Cs2Hg2ZnSnSb4 (P3m1) was studied in r2SCAN, where its free path beyond which half of the heat is carried at 300 K by the Boltzmann equation in r2SCAN equals 6.3 nm and its share of the heat-carrying phonons' scattering that is by four-phonon collisions at 300 K by the Boltzmann equation in r2SCAN equals 21.3 %. NbP2S8 (P-4n2, #118) was studied in r2SCAN, where its free path beyond which half of the heat is carried at 300 K by the Boltzmann equation in r2SCAN equals 42.5 nm and its share of the heat-carrying phonons' scattering that is by four-phonon collisions at 300 K by the Boltzmann equation in r2SCAN equals 14.8 %. Within r2SCAN, Ce2AuP2O (P-1, #2) is found to have a free path beyond which half of the heat is carried at 300 K by the Boltzmann equation in r2SCAN of 49.5 nm and a share of the heat-carrying phonons' scattering that is by four-phonon collisions at 300 K by the Boltzmann equation in r2SCAN of 5.6 %. Within r²SCAN+rVV10, Pt2IrTeSe5 (Cm) is found to have a free path beyond which half of the heat is carried at 300 K by the Boltzmann equation in r2SCAN of 70.2 nm and a share of the heat-carrying phonons' scattering that is by four-phonon collisions at 300 K by the Boltzmann equation in r2SCAN of 3.9 %.